{"formula": "Fe6PdSn4", "sg": "R-3m", "xc": "PBE", "mean density of states in a window of roughly ±0.4 eV centred on EF [states/eV per atom]": 0.689, "spin polarization near the Fermi level [%]": -36.05, "max. atomic spin moment ms [Bohr magnetons]": 2.057}
{"formula": "GeTi5C5Sn", "sg": "Cm", "xc": "PBE", "mean density of states in a window of roughly ±0.4 eV centred on EF [states/eV per atom]": 0.358}
{"formula": "Co3Ni4Ge4", "sg": "P3m1", "case": "+1% (11-20) biaxial strain, out-of-plane dimension fixed", "xc": "LDA", "mean density of states in a window of roughly ±0.4 eV centred on EF [states/eV per atom]": 0.867}
{"formula": "FePtNi6", "sg": "Cmcm", "case": "ε_biax = -0.75% in the (010) plane", "xc": "PBE", "mean density of states in a window of roughly ±0.4 eV centred on EF [states/eV per atom]": 1.118, "spin polarization near the Fermi level [%]": -55.99, "max. atomic spin moment ms [Bohr magnetons]": 2.844}